Simulation summary

At the r2SCAN+rVV10 level, rhombohedral gallium oxide (0001)/Ba$_2$TiSi$_2$O$_8$(100) shows a work per unit area to separate the interface into two free surfaces of 1.19 J/m², a minimum atom–atom distance between film and substrate of 1.83 Å and a dipole potential step across the interface of 0.771 eV.

According to r2SCAN, a zirconium monosilicide/cadmium selenide (10-10) Schottky contact has an interfacial energy of 0.155 J/m².

According to r2SCAN+rVV10, monolayer WS2 on PdTe2 has an unrelaxed interfacial cleavage energy of 0.280 J/m², a sheet-to-surface distance of 3.47 Å, a work function Φ of the contact of 4.79 eV and a change in vacuum level upon adsorption of the 2D material of 0.00254 eV.

At the r2SCAN+rVV10 level, Nb$_3$Si(100)/ruthenium(10-11) shows a work per unit area to separate the interface into two free surfaces of 5.03 J/m², a minimum atom–atom distance between film and substrate of 2.36 Å and a CPD of -1.33 eV.

At the r2SCAN+rVV10 level, lead(II) oxide/tin monosulfide bilayer shows an interlayer adhesion energy of 14.8 meV/Å², a separation between the two sheets of 3.57 Å and an interlayer dipole step of -0.224 eV.

According to r2SCAN+rVV10, Bi$_2$Te$_2$Se(0001)/indium phosphide (111)B has a work per unit area to separate the interface into two free surfaces of 0.403 J/m², a minimum atom–atom distance between film and substrate of 3.23 Å and a dipole potential step across the interface of -0.425 eV.

According to r2SCAN+rVV10, Pnnm FeAs2(010) on R-3c Al2O3(01-12) has a work per unit area to separate the interface into two free surfaces of 0.447 J/m², a minimum atom–atom distance between film and substrate of 2.76 Å and a dipole potential step across the interface of 0.0253 eV.

According to HSE06, pyrochlore yttrium hafnate (Fd-3m) has a theoretical energy gap of 4.8 eV.